Ag6BaTe4 (Cm) by r²SCAN => bandgap (r2SCAN, SOC not included) 0.31 eV